Calculated properties

With r2SCAN on HSE06 geometries, we obtain for a missing oxygen atom (V_O) in HfO2 (Pca2_1) (charge -1, spin 1/2, on the O site with 4 Hf at a mean 2.18 Å, about C1 symmetry, nucleus: Hf with 6 O at 2.10 to 2.22 Å, 3.31 Å from the atom with the most spin) (remark: hardly checked against measurements for such a metal; the electron may be partly the host's own; the orbital term is left out, and may be large; the isotropic part lacks core polarization) an isotropic ¹⁷⁷Hf hyperfine coupling a of -22.7 MHz and an axial ¹⁷⁷Hf hyperfine coupling b (A∥ = a + 2b) of 4.71 MHz.